the reaction Ir(CH3)(CO)3* + H* → Ir(CO)3* + CH4* on Al/Ir-terminated IrAl(110)
functional: rev-vdW-DF2
remark: this method missed its lab check
activation barrier from the separately adsorbed reactants: 1.00 eV

reaction Al(CH3CH(CH2)CH3)3Cl* + NiCl* → Al(CH3CH(CH2)CH3)2Cl* + Ni(CH3CH(CH2)CH3)Cl* on Al/Ni-terminated NiAl(110)
functional: RPBE//rev-vdW-DF2
remark: only an estimate, as no saddle converged
activation barrier from the separately adsorbed reactants: 0.02 eV

elementary step SiH4(ads) + F(ads) → SiH3(ads) + HF(ads) on tetragonal WSi2(112) with Si termination
functional: optB88-vdW//rev-vdW-DF2
remark: the same calculation in rev-vdW-DF2 missed its lab check
activation barrier from the separately adsorbed reactants: 2.08 eV

the reaction MoOCl3* + Si* → MoOCl2* + SiCl* on Mo(110)
functional: rev-vdW-DF2
remark: this method missed its lab check
activation barrier from the separately adsorbed reactants: 1.26 eV

Langmuir–Hinshelwood step acac(a) + N2H4(a) → Hacac(a) + NH2NH(a) over Rh(211), Hacac: acetylacetone (enol), acac: acetylacetonate
functional: rev-vdW-DF2
remark: this method missed its lab check; a lower minimum lies just before the saddle
activation barrier from the separately adsorbed reactants: 0.41 eV

*Ru(CO)4 + *O → *Ru(CO)3 + *CO2 on Ru(0001)
functional: optB88-vdW//rev-vdW-DF2
remark: the same calculation in rev-vdW-DF2 missed its lab check; only an estimate, as no saddle converged
activation barrier from the separately adsorbed reactants: 1.70 eV

H2O(a) + O(a) → 2 OH(a) step on the NiSi(111) slab with both Ni and Si in the terminating layer
functional: RPBE//rev-vdW-DF2
remark: a lower minimum lies just before the saddle; the top lies below the separated reactants or products
activation barrier from the separately adsorbed reactants: -0.16 eV

*Ir(CH2CHCH2)(CO)3 + *H → *Ir(CO)3 + *CH3CHCH2 on Ir(111)
functional: optB88-vdW//rev-vdW-DF2
remark: the same calculation in rev-vdW-DF2 missed its lab check; a bond is so stretched that an adsorbate may be little more than its pieces; a ligand is bound by another atom than usual; the saddle is only one stage's, and another may be higher; a lower path, on which other bonds change too, may exist; the barrier may be far too high, as the path may not begin at the reactant's lowest pose; DFT didn't follow the whole path
activation barrier from the separately adsorbed reactants: 1.67 eV

the reaction ScCl* + H* → Sc* + HCl* on Sc/Si-terminated ScSi(010) (axes c < a < b)
functional: RPBE//rev-vdW-DF2
remark: the program warned about an electronic state; freeing the products takes more than this barrier; probably too high; only an estimate, as no saddle converged; a reactant or product has no intact minimum
activation barrier from the separately adsorbed reactants: 2.93 eV

reaction TiCl4* + AlH3* → AlH3Cl* + TiCl3* on the Al-terminated Al3Ti(110) surface
functional: optB88-vdW//rev-vdW-DF2
remark: the same calculation in rev-vdW-DF2 missed its lab check
activation barrier from the separately adsorbed reactants: 0.66 eV

reaction Al(C2H5)3* + Ti(N(CH3)2)2Cl2* → Al(C2H5)3Cl* + Ti(N(CH3)2)2Cl* on Al-terminated γ-TiAl(110)
functional: RPBE//rev-vdW-DF2
remark: close to its periodic image, so may depend on the cell's size; further bonds break past the saddle
activation barrier from the separately adsorbed reactants: 1.15 eV

reaction TaNBr* + H* → TaN* + HBr* on N-terminated ε-TaN(10-11)
functional: optB88-vdW//rev-vdW-DF2
remark: the same calculation in rev-vdW-DF2 missed its lab check; probably too high; only an estimate, as no saddle converged
activation barrier from the separately adsorbed reactants: 3.40 eV

Al(C2H5)3* + RhF6* → Al(C2H5)3F* + RhF5* step on the (110) surface of RhAl with mixed Al/Rh termination
functional: optB88-vdW//rev-vdW-DF2
remark: the same calculation in rev-vdW-DF2 missed its lab check; a lower minimum lies just before the saddle; the saddle is mainly another motion than the bond's breaking; further bonds break past the saddle; the top lies below the separated reactants or products
activation barrier from the separately adsorbed reactants: -1.08 eV

reaction H2* + Cl* → HCl* + H* on Al-terminated θ-CuAl2(001)
functional: optB88-vdW//rev-vdW-DF2
remark: the same calculation in rev-vdW-DF2 missed its lab check
activation barrier from the separately adsorbed reactants: 1.56 eV

the reaction WOF4* + H* → WOF3* + HF* on W(110)
functional: r²SCAN+rVV10//rev-vdW-DF2
remark: the same calculation in rev-vdW-DF2 missed its lab check; the saddle is only one stage's, and another may be higher; a lower path, on which other bonds change too, may exist; DFT didn't follow the whole path
activation barrier from the separately adsorbed reactants: 2.15 eV

reaction SiCl* + H* → HCl* + Si* on Si-terminated Mo5Si3(110)
functional: RPBE//rev-vdW-DF2
activation barrier from the separately adsorbed reactants: 2.16 eV